Simulation summary

[r²SCAN+rVV10] Rb₂PdSe₆ in P4₂/m, no. 84: theoretical density = 4.76 g cm⁻³, energy relative to competing phases = 38 meV/atom, cohesive energy (E_coh) = 3.09 eV atom⁻¹
[DFT (PBE)] LiAlSn in P6₃mc, no. 186: theoretical density = 3.84 g cm⁻³, energy relative to competing phases = 53 meV/atom, cohesive energy (E_coh) = 2.91 eV atom⁻¹, electronic DOS g(EF) = 0.067 per eV per atom
[r2SCAN meta-GGA] NaLiV₂O₆ in C2, no. 5: theoretical density = 2.93 g cm⁻³, energy relative to competing phases = 11 meV/atom, cohesive energy (E_coh) = 5.42 eV atom⁻¹
[DFT (PBE)] Nb₉Rh in Cmcm, no. 63: theoretical density = 8.62 g cm⁻³, energy relative to competing phases = 134 meV/atom, cohesive energy (E_coh) = 6.85 eV atom⁻¹, electronic DOS g(EF) = 1.24 per eV per atom
[r²SCAN+U] SrLaMnO₄ in I4mm, no. 107: theoretical density = 6.07 g cm⁻³, electronic DOS g(EF) = 0.148 per eV per atom
[DFT (PBE)] ScPdSn in P6̄2c, no. 190: theoretical density = 7.56 g cm⁻³, energy relative to competing phases = -62 meV/atom, cohesive energy (E_coh) = 4.51 eV atom⁻¹, electronic DOS g(EF) = 0.36 per eV per atom
[r²SCAN+rVV10] CsRb₂PdF₅ in P4/mbm, no. 127: theoretical density = 4.75 g cm⁻³, energy relative to competing phases = -24 meV/atom, cohesive energy (E_coh) = 3.80 eV atom⁻¹
[DFT (PBEsol)] Ba9Ni in P1: theoretical density = 4.05 g cm⁻³, electronic DOS g(EF) = 0.99 per eV per atom
[r2SCAN meta-GGA] AsP3 in R3: theoretical density = 3.36 g cm⁻³, cohesive energy (E_coh) = 3.19 eV atom⁻¹
[r2SCAN meta-GGA] SrAuSb in P6₃/mmc, no. 194: theoretical density = 7.96 g cm⁻³, cohesive energy (E_coh) = 3.61 eV atom⁻¹, electronic DOS g(EF) = 0.028 per eV per atom
[r²SCAN+U] Pb4MnO5 in Cmcm: theoretical density = 6.06 g cm⁻³, energy relative to competing phases = 59 meV/atom
[DFT (PBE)] HfSiS in P4/nmm, no. 129: theoretical density = 7.88 g cm⁻³, energy relative to competing phases = -70 meV/atom, cohesive energy (E_coh) = 5.82 eV atom⁻¹, electronic DOS g(EF) = 0.14 per eV per atom
[r2SCAN meta-GGA] KMn₃O₆ in Cmcm, no. 63: theoretical density = 3.58 g cm⁻³, energy relative to competing phases = 5 meV/atom, cohesive energy (E_coh) = 4.84 eV atom⁻¹
[r2SCAN meta-GGA] SrNiPd₄Sb₃ in Amm2, no. 38, no spin: theoretical density = 8.44 g cm⁻³, cohesive energy (E_coh) = 3.98 eV atom⁻¹, electronic DOS g(EF) = 0.42 per eV per atom
[r²SCAN+rVV10] K2MgF4 in I4/mmm: theoretical density = 2.93 g cm⁻³, energy relative to competing phases = -1 meV/atom, cohesive energy (E_coh) = 4.47 eV atom⁻¹ [experiment: density 2.88 g/cm³ (pycnometry)]
[r2SCAN meta-GGA] LiZnAlF₆ in P3̄1c, no. 163: theoretical density = 3.95 g cm⁻³, cohesive energy (E_coh) = 4.62 eV atom⁻¹
[r²SCAN+U] Ca₄Mn₃SnO₁₂ in P2₁/m, no. 11: theoretical density = 4.85 g cm⁻³
[r2SCAN meta-GGA] La₂Pd₃P₄ in P4̄m2, no. 115: theoretical density = 7.01 g cm⁻³, energy relative to competing phases = 9 meV/atom, cohesive energy (E_coh) = 4.88 eV atom⁻¹, electronic DOS g(EF) = 0.34 per eV per atom
[r²SCAN+D4] C₆N₄S₆ in P1̄, no. 2: theoretical density = 2.07 g cm⁻³, energy relative to competing phases = 337 meV/atom
[r2SCAN meta-GGA] NaLiSn₂S₅ in C222₁, no. 20: theoretical density = 3.04 g cm⁻³, energy relative to competing phases = 46 meV/atom, cohesive energy (E_coh) = 3.47 eV atom⁻¹
[DFT (PBE)] CsCl-type ThSb: theoretical density = 10.21 g cm⁻³, energy relative to competing phases = 95 meV/atom, cohesive energy (E_coh) = 5.30 eV atom⁻¹, electronic DOS g(EF) = 1.11 per eV per atom
[DFT (PBE)] MnBi₂ in I4/mcm, no. 140: theoretical density = 10.70 g cm⁻³, energy relative to competing phases = 193 meV/atom, cohesive energy (E_coh) = 2.80 eV atom⁻¹, electronic DOS g(EF) = 0.46 per eV per atom
[r2SCAN meta-GGA] Ca2EuO3 in P-3m1: theoretical density = 5.32 g cm⁻³, energy relative to competing phases = 29 meV/atom, cohesive energy (E_coh) = 5.61 eV atom⁻¹, electronic DOS g(EF) = 0.22 per eV per atom
[r2SCAN meta-GGA] RbNaMn₂N₂ in P4/nmm, no. 129: theoretical density = 3.41 g cm⁻³, energy relative to competing phases = 92 meV/atom, cohesive energy (E_coh) = 3.29 eV atom⁻¹, electronic DOS g(EF) = 0.18 per eV per atom
[r2SCAN meta-GGA] Cs₂AgCuO₂ in P2₁/c, no. 14: theoretical density = 4.78 g cm⁻³, energy relative to competing phases = 14 meV/atom, cohesive energy (E_coh) = 3.26 eV atom⁻¹
[r²SCAN+rVV10] SnBr2 in Pnma: theoretical density = 4.69 g cm⁻³, energy relative to competing phases = 24 meV/atom, cohesive energy (E_coh) = 2.95 eV atom⁻¹ [experiment: density 4.92 g/cm³, cohesive energy 193 kcal/mol (298 K)]
[r2SCAN meta-GGA] antiperovskite Mn₃GaC in Pm3̄m, no. 221, no spin: theoretical density = 7.76 g cm⁻³, cohesive energy (E_coh) = 3.77 eV atom⁻¹, electronic DOS g(EF) = 1.60 per eV per atom
[r²SCAN+rVV10] KSnI3 in P4/mbm: theoretical density = 4.06 g cm⁻³, energy relative to competing phases = 51 meV/atom, cohesive energy (E_coh) = 2.67 eV atom⁻¹
[r2SCAN meta-GGA] Co₂As in P6̄2m, no. 189: theoretical density = 8.85 g cm⁻³, energy relative to competing phases = 152 meV/atom, cohesive energy (E_coh) = 4.09 eV atom⁻¹, electronic DOS g(EF) = 0.47 per eV per atom [experiment: Co2As (phase not stated): density 8.28 g/cm³]
[r²SCAN+U] Na₃VO₄ in Pmn2₁, no. 31, no spin: theoretical density = 2.60 g cm⁻³ [experiment: Na3VO4 (cubic): density 2.722 g/cm³]
[r2SCAN meta-GGA] Li₁₁Mg₂N₅ in R3m, no. 160: theoretical density = 1.96 g cm⁻³, energy relative to competing phases = 46 meV/atom, cohesive energy (E_coh) = 2.99 eV atom⁻¹
[r²SCAN+rVV10] RbBiTi2O6 in R3m: theoretical density = 6.38 g cm⁻³, energy relative to competing phases = 49 meV/atom, cohesive energy (E_coh) = 5.69 eV atom⁻¹